Calculated properties

- (0001) Hf2Zr5N8 surface [R-3m, rhombohedral]: r²SCAN surface energy σ 0.57 J m-2
- (0001) La6Rh5 surface [P-31m, trigonal]: LDA surface energy σ 1.05 J m-2
- PbSiO4 [I41/amd], (312) surface: r²SCAN surface energy σ 0.80 J m-2
- (0001) Zr2Ir3AlGe surface [R3m, rhombohedral]: GGA-PBEsol surface energy σ 1.57 J m-2
- (100) Al3SbAs2 surface [Imm2, orthorhombic]: r2SCAN+rVV10 surface energy σ 0.87 J m-2
- (210) Pb3O4 surface [Pbam, orthorhombic]: r²SCAN surface energy σ 0.29 J m-2
- (321) Hf4Ge3 surface [I-43d, cubic]: r²SCAN surface energy σ 1.94 J m-2
- (101) orthorhombic CaMnO3 surface: r²SCAN (remark: may be polar) surface energy σ 1.44 J m-2
- (211) K4Cu2Te2S surface [Pbcn, orthorhombic]: r²SCAN (remark: perhaps lowered by a distortion) surface energy σ 0.24 J m-2
- (110) Hg2Nb2O7 surface [Ima2, orthorhombic]: r²SCAN surface energy σ 0.90 J m-2
- (10-14) SrCu2Al surface [R-3m, rhombohedral]: r²SCAN surface energy σ 0.97 J m-2
- (10-1) Hf2Ta4Rh7Sb6As surface [P1, triclinic]: r²SCAN (remark: may be polar) surface energy σ 1.78 J m-2
- (100) BiCo2SbS2 surface [P2_1, monoclinic], ISPIN = 1: r2SCAN+rVV10 surface energy σ 1.13 J m-2
- (011) La23RuO24(O2)12 surface [Pm, monoclinic]: r²SCAN (remark: may be polar) surface energy σ 0.84 J m-2
- chalcopyrite ZnSnP2 [I-42d], (213) surface: r2SCAN+rVV10 (remark: may be polar) surface energy σ 1.12 J m-2
- (010) SrRhO3 surface [Pnma, orthorhombic]: r²SCAN surface energy σ 1.25 J m-2
- (0001) Ba2In2Te3 surface [R-3m, rhombohedral]: r2SCAN+rVV10 surface energy σ 0.34 J m-2
- (0001) V2WAu2C2 surface [P6_3/mmc, hexagonal]: r²SCAN surface energy σ 0.93 J m-2
- (010) NiPbGe surface [Cmcm, orthorhombic], ISPIN = 1: r²SCAN surface energy σ 0.28 J m-2
- (111) Rb4NaVWO4F8 surface [P2_1/m, monoclinic]: r2SCAN+rVV10 surface energy σ 0.41 J m-2
- (11-23) UNF3 surface [R-3c, rhombohedral]: r2SCAN+rVV10 surface energy σ 0.65 J m-2
- (011) Cs3CaSn2Br9 surface [Ima2, orthorhombic]: r2SCAN+rVV10 surface energy σ 0.22 J m-2
- (110) IrAsTe surface [P2_13, cubic]: r2SCAN+rVV10 surface energy σ 1.75 J m-2
- (100) Al5As3Se3 surface [Pmc2_1, orthorhombic]: r2SCAN+rVV10 surface energy σ 0.71 J m-2
- (100) cubic Laves phase HfCr2 surface: r²SCAN surface energy σ 2.37 J m-2
- (001) SrLa2Sb2Se3 surface [P4/nmm, tetragonal]: r2SCAN+rVV10 surface energy σ 0.50 J m-2
- wulfenite (PbMoO4) [I4_1/a, tetragonal], (112) face: r²SCAN surface energy σ 0.34 J m-2
- (110) Al2Se3 surface [Imm2, orthorhombic]: r²SCAN surface energy σ 0.45 J m-2
- (10-13) Mo2GeC surface [P6_3/mmc, hexagonal]: r²SCAN surface energy σ 1.63 J m-2
- (100) Ba3B2N4 surface [Pm-3m, cubic]: r²SCAN (remark: perhaps lowered by a distortion) surface energy σ 0.77 J m-2
- (511) Cd12As7Te2 surface [C2/m, monoclinic]: r²SCAN surface energy σ 0.39 J m-2
- LiTi2N3 [Fddd], (010) surface: r²SCAN surface energy σ 1.13 J m-2